Computed values

ωB97M-V//ωB97X-D3(BJ) gives the gas-phase dissociative electron attachment e⁻ + CoCp(PF3) → CoCp + PF3⁻ (remark: not checked against measurements) a 0 K thermochemical threshold energy of 2.03 eV.

CCSD(T)//ωB97X-D3(BJ) predicts that the gas-phase ion-pair formation e⁻ + Hnacnac → CH3NHCCHC(CH3)NCH3⁺ + CH3⁻ + e⁻ (parent molecule: N,N'-dimethyl-2,4-pentanediimine (enamine)) (remark: not checked against measurements) has a 0 K thermochemical threshold energy of 10.05 eV.

PBE0-D3(BJ)//ωB97X-D3(BJ) predicts that the gas-phase ion-pair formation e⁻ + GeMe3(dmp) → GeMe3⁻ + dmp⁺ (rearranged) + e⁻ (dmp: 3-dimethylaminopropyl) (remark: not checked against measurements) has a 0 K thermochemical threshold energy of 7.14 eV.

ωB97M-V//ωB97X-D3(BJ) gives the gas-phase dissociative ionization e⁻ + InMe2(iPr-amd) → InMe(iPr-amd) + CH3⁺ + 2 e⁻ (iPr-amd: N,N'-diisopropylacetamidinato) (remark: not checked against measurements) a 0 K thermochemical threshold energy of 12.58 eV.

CCSD(T)//ωB97X-D3(BJ) predicts that the gas-phase dissociative electron attachment e⁻ + FeCpCl → FeCp + Cl⁻ (remark: not checked against measurements; a ground state's spin is unsure) has a 0 K thermochemical threshold energy of 1.23 eV.

B2GP-PLYP-D3(BJ)//ωB97X-D3(BJ) gives the gas-phase dissociative ionization e⁻ + CoCl2(thf) → CoCl2⁺ + THF + 2 e⁻ (thf: tetrahydrofuran) (remark: not checked against measurements) a 0 K thermochemical threshold energy of 11.70 eV.

r2SCAN-D4//ωB97X-D3(BJ) predicts that the gas-phase dissociative ionization e⁻ + SbMe2(NiPr2) → SbMe(NiPr2)⁺ + CH3 + 2 e⁻ (remark: not checked against measurements) has a 0 K thermochemical threshold energy of 8.35 eV.

r2SCAN-D4//ωB97X-D3(BJ) predicts that the gas-phase dissociative electron attachment e⁻ + Co(vtms)(CO)(NO) → Co(vtms)(CO) + NO⁻ (vtms: vinyltrimethylsilane) (remark: not checked against measurements) has a 0 K thermochemical threshold energy of 2.18 eV.